First-principles data

We ran transition-state theory on optB88-vdW//r²SCAN+rVV10 on the reaction HfCpCl3 → Hf(C5H5)Cl2* + Cl* (HfCpCl3 = trichloro(cyclopentadienyl)hafnium) on bare C54-TiSi2(001) (1.57 nm² cell, gas at 10 Pa) (remark: r2SCAN+rVV10 missed its lab check on sticking probabilities; an upper limit; no saddle was found; the slab has a lower form) and found that its log10 of the reaction probability at 250 °C is 0.0. We ran transition-state theory with Eckart tunneling on ωB97M-V//ωB97X-D3(BJ) on the gas-phase reaction SiCl3(CH2CH2CH3) + cyclo[NHSiH2NHSiH2] → SiCl2(CH2CH2CH3)(cyclo[NSiH2NHSiH2]) + HCl (second reactant: a molecular model of a silazane ring of two Si; surface modeled: silicon nitride) (remark: not checked against measurements; a structure keeps a stray imaginary mode; part of the path wasn't followed, so the barrier may be higher) and found that its log10(k∞/k_coll) at 100 °C is -13.2, its log10(k∞/k_coll) at 200 °C is -11.8, its log10(k∞/k_coll) at 300 °C is -10.9 and its log10(k∞/k_coll) at 400 °C is -10.3. We ran transition-state theory on HSE06-D3(BJ)//r²SCAN+rVV10 on the reaction O-H* + Hf(NO3)4 → O-Hf(NO3)3* + HNO3 on amorphous WO3 with 4.1 OH per nm² (a model of tungsten's native oxide) (1.46 nm² cell, gas at 10 Pa) (remark: r2SCAN+rVV10 missed its lab check on sticking probabilities; a higher saddle may lie on the way; an upper limit; no saddle was found; one patch of a glass that a learned potential made; the path is probably at a poor site) and found that its log10 of the reaction probability at 250 °C is 0.0. We ran transition-state theory with Eckart tunneling on ωB97M-V//ωB97X-D3(BJ) on the gas-phase reaction MoOCl4 + B(OH)(OSiH3)2 → MoO(OB(OSiH3)2)Cl3 + HCl (second reactant: a molecular model of boron's hydroxyl; surface modeled: silica) (remark: not checked against measurements) and found that its log10(k∞/k_coll) at 100 °C is -9.2, its log10(k∞/k_coll) at 200 °C is -8.6, its log10(k∞/k_coll) at 300 °C is -8.1 and its log10(k∞/k_coll) at 400 °C is -7.8. When the gas-phase ligand-exchange reaction TiBr₄ + Zn(C₂H₅)₂ → Ti(C₂H₅)Br₃ + Zn(C₂H₅)Br is calculated with transition-state theory with Eckart tunneling on ωB97M-V//ωB97X-D3(BJ) (remark: not checked against measurements; part of the path wasn't followed, so the barrier may be higher; overstated, as the saddle lies below the reactants), the log10(k∞/k_coll) at 100 °C is -6.3, the log10(k∞/k_coll) at 200 °C is -6.2, the log10(k∞/k_coll) at 300 °C is -6.1 and the log10(k∞/k_coll) at 400 °C is -6.1. When the reaction MoCl5 → MoCl4* + Cl* at a full inhibitor layer of 2,2,6,6-tetramethyl-3,5-heptanedione (enol) (bound by Hthd → C11H19O2* + ½ H2; 1.3 per nm²) on bare Mo(110) (1.54 nm² cell, gas at 10 Pa) is calculated with transition-state theory on rev-vdW-DF2//r²SCAN+rVV10 (remark: not checked against measurements; an upper limit; with estimated vibrations), the log10 of the reaction probability at 400 °C is 0.0. When the silylation channel of the gas-phase VOCl₃ + SiH₄ reaction leading to VO(SiH₃)Cl₂ + HCl is calculated with transition-state theory with Eckart tunneling on ωB97M-V//ωB97X-D3(BJ) (remark: not checked against measurements), the log10(k∞/k_coll) at 100 °C is -25.4, the log10(k∞/k_coll) at 200 °C is -20.7, the log10(k∞/k_coll) at 300 °C is -17.6 and the log10(k∞/k_coll) at 400 °C is -15.4. When the gas-phase reaction HfI4 + C6H5OH → Hf(OC6H5)I3 + HI (second reactant: a molecular model of a phenolic hydroxyl; surface modeled: an oxidised carbon mask, or a resist) is calculated with transition-state theory with Eckart tunneling on ωB97M-V//ωB97X-D3(BJ) (remark: not checked against measurements), the log10(k∞/k_coll) at 100 °C is -6.2, the log10(k∞/k_coll) at 200 °C is -6.0, the log10(k∞/k_coll) at 300 °C is -5.8 and the log10(k∞/k_coll) at 400 °C is -5.7. When the reaction [C2H3O2]* + Mo(C6H6)2 → [C2H3O2]Mo(C6H6)* + C6H6 at a full inhibitor layer of acetic acid (bound by AcOH + NH2* → C2H3O2* + NH3; 4.3 per nm²), less one molecule per cell, on a-Si₃N₄ with 4.3 NH₂/nm² and 4.3 NH/nm² (1.16 nm² slab cell, gas phase at 10 Pa) is calculated with transition-state theory on HSE06-D3(BJ)//r²SCAN+rVV10 (remark: not checked against measurements; a structure isn't fully relaxed; from a constrained structure, not a true saddle; its edge-sharing tetrahedra may be unusually reactive; one patch of a glass that a learned potential made; the slab has a lower form; the true top may be higher; with estimated vibrations), the log10 of the reaction probability at 250 °C is -4.2. We ran transition-state theory on rev-vdW-DF2//r²SCAN+rVV10 on the reaction O-H* + Zr(NMe2)4 → O-Zr(NMe2)3* + HNMe2 (Zr(NMe2)4 = tetrakis(dimethylamido)zirconium) on a-HfO₂ slab with 6.7 surface OH per nm² (1.19 nm² slab cell, gas phase at 10 Pa) (remark: this method missed its lab check on sticking probabilities; an upper limit; no saddle was found; one patch of a glass that a learned potential made; with estimated vibrations) and found that its log10 of the reaction probability at 250 °C is 0.0. We ran transition-state theory with Eckart tunneling on ωB97M-V//ωB97X-D3(BJ) on the gas-phase abstraction Cu(acac)2 + CH3 → Cu(CH3C(O)CHC(CH2)O)(acac) + CH4 (acac: acetylacetonate) (remark: not checked against measurements) and found that its log10(k∞/k_coll) at 100 °C is -8.4, its log10(k∞/k_coll) at 200 °C is -7.5, its log10(k∞/k_coll) at 300 °C is -6.8 and its log10(k∞/k_coll) at 400 °C is -6.3. When the reaction RuO4 → RuO3* + O* on bare W(110) (1.13 nm² cell, gas at 10 Pa) is calculated with transition-state theory on rev-vdW-DF2//r²SCAN+rVV10 (remark: this method missed its lab check on sticking probabilities; a higher saddle may lie on the way; a lower, reacted state exists; an upper limit; no saddle was found), the log10 of the reaction probability at 250 °C is 0.0. When the reaction [C6H6N]* + Mo(NtBu)2(NMe2)2 → NMe2* + [C6H6N]Mo(NtBu)2(NMe2) (Mo(NtBu)2(NMe2)2 = bis(tert-butylimido)bis(dimethylamido)molybdenum) at a full inhibitor layer of aniline (bound by aniline + OH* → C6H6N* + H2O; 4.5 per nm²) on a-Al₂O₃ slab with 7.2 surface OH per nm² (1.11 nm² slab cell, gas phase at 10 Pa) is calculated with transition-state theory on optB88-vdW//r²SCAN+rVV10 (remark: not checked against measurements; a higher saddle may lie on the way; a surface atom is drawn up, over an unknown barrier; an inhibitor lifts off the surface, over an unknown barrier; from a constrained structure, not a true saddle; includes a rearrangement of the surface; one patch of a glass that a learned potential made; the slab has a lower form; the top may be a constrained point on the way into the layer; with estimated vibrations), the log10 of the reaction probability at 250 °C is -34.0. When the reaction [C2H5O]* + MoCl5 → Cl* + [C2H5O]MoCl4 at a full inhibitor layer of ethanol (bound by EtOH → C2H5O* + ½ H2; 5.7 per nm²) on clean Ru(0001) (1.57 nm² slab cell, gas phase at 10 Pa) is calculated with transition-state theory on rev-vdW-DF2//r²SCAN+rVV10 (remark: not checked against measurements; a lower path may exist; from a constrained structure, not a true saddle; the products lie above the transition state; the top may be a constrained point on the way into the layer; with estimated vibrations), the log10 of the reaction probability at 400 °C is -2.6. We ran transition-state theory with Eckart tunneling on ωB97M-V//ωB97X-D3(BJ) on the gas-phase addition of CH₃OH to CrO₂Cl₂ to form CrO(CH₃O)(OH)Cl₂ (remark: not checked against measurements; may be far slower at low pressure) and found that its log10(k∞/k_coll) at 100 °C is -24.2, its log10(k∞/k_coll) at 200 °C is -20.3, its log10(k∞/k_coll) at 300 °C is -17.7 and its log10(k∞/k_coll) at 400 °C is -15.8. We ran transition-state theory with Eckart tunneling on ωB97M-V//ωB97X-D3(BJ) on the abstraction reaction SiH₃N(CH₃)₂ + OH → SiH₂N(CH₃)₂ + H₂O in the gas phase (remark: overstated, as the saddle lies below the reactants) and found that its log10(k∞/k_coll) at 100 °C is -2.7, its log10(k∞/k_coll) at 200 °C is -2.9, its log10(k∞/k_coll) at 300 °C is -3.0 and its log10(k∞/k_coll) at 400 °C is -3.0.